SevenNet-l3i5 (machine-learned potential) gives Ba<sub>2</sub>PbSnO<sub>6</sub> (space group P4/mmm) (remark: without LO-TO splitting) a highest zone-center phonon frequency of 593 cm-1.

HSE gives a freestanding sheet of WS<sub>2</sub> an ionization energy of 6.25 eV.

SevenNet-0 (machine-learned potential) gives Mg<sub>5</sub>Cd<sub>3</sub>S<sub>8</sub> (space group P-4) a volume of 24.2 Å³/atom.

PET-OMat-S (machine-learned potential) predicts that Ni<sub>4</sub>ZnPb (space group P-6m2) has a volume of 13.5 Å³/atom.

r2SCAN+rVV10 gives CoTiF<sub>6</sub> (space group Fm-3m) (on the lattice of CoZrF6) a net magnetic moment of 0.38 μB/atom.

GGA-PBE predicts that CoNi<sub>3</sub>Si<sub>8</sub> (space group Pmmm) (remark: doubtful) has a density of states within about 0.4 eV of the Fermi level of 0.191 states/eV per atom.

SevenNet-0 (machine-learned potential) gives Ga<sub>5</sub>P<sub>4</sub>As (space group I-4m2) (remark: without LO-TO splitting) a highest zone-center phonon frequency of 326 cm-1.

GGA-PBE predicts that HfSnSe<sub>4</sub> (space group P4/mmm) (at 1 GPa) has a volume of 24.8 Å³/atom.

GGA-PBE predicts that In2GaAl3Sb6 (space group P3m1) has a volume of 32.2 Å³/atom.

vdW-DF-cx predicts that BaSrTi2O6 (space group P4/mmm) has a mean electron effective mass of 0.56 m_e.

PBE+D3 gives wurtzite-derived ZnSiN<sub>2</sub> (-3% uniaxial strain along [001], other dimensions held) a calculated band gap of 3.79 eV.

GGA-PBEsol predicts that In<sub>4</sub>GaAlN<sub>6</sub> (space group P3m1) (remark: doubtful: the gap is so narrow that the bands may be inverted) has a hole mass (harmonic mean over directions) of 0.120 m_e.

HSE06@PBE gives WMoO<sub>6</sub> (space group Imma) a calculated band gap of 1.80 eV.

GFN1-xTB (tight binding) predicts that NbTi<sub>2</sub>MoS<sub>8</sub> (space group P-6m2) (-0.8% uniaxial strain along [11-20]) has a density of states within about 0.4 eV of the Fermi level of 0.607 states/eV per atom, an energy relative to the unstrained cell of 0.322 meV/atom and a uniaxial stress, positive in tension of -0.949 GPa.

r²SCAN predicts that MnSe (space group P6<sub>3</sub>/mmc) (+1% uniaxial strain along [0001], other dimensions held) has a net magnetic moment of 0.00 μB/atom.

rSCAN gives RuCoPtNi (space group Pmmm) a density of states within about 0.2 eV of the Fermi level of 0.642 states/eV per atom, a mean Fermi velocity of 3.933 10⁵ m/s, a spin polarisation near the Fermi level of -18.74 % and a largest spin moment on one atom of 2.136 μB.